Calculations on the reaction AsH3(g) → AsH2* + H* (dissociative adsorption; AsH2 goes to the Al atom and H to the Sb atom) at two bonded surface atoms (bare Al and bare Sb) on clean AlSb(110) surface (1.61 nm² cell) with r2SCAN+rVV10 yield a R(As-Al) in the transition-state geometry, new bond of 2.56 angstrom, a R(H-Sb) in the transition-state geometry, new bond of 2.06 angstrom, a d(As–H) at the TS (bond cleaved) of 2.09 angstrom and a lower bound on the magnitude of the imaginary frequency at the transition state of 504 cm^-1. With DFT-PBEsol, we obtain for polar orthorhombic (Pca21) HfO2 with Mg on 6.25% of the cation sites and Nb on 12.5% of the cation sites (stress-free, one quasi-random Hf26Nb4Mg2O64 cell, uniform polarization reversal with the polar and spacer layers swapping roles) (remark: not checked against measurements) a polarization switching barrier of 64.1 meV per formula unit, an end-point energy difference of the switching path (final minus initial) at fixed dopant arrangement of 2.4 meV per formula unit and a ferroelectric polarization P_s along c, half of the total reversal 2P_s of 54.0 μC/cm2.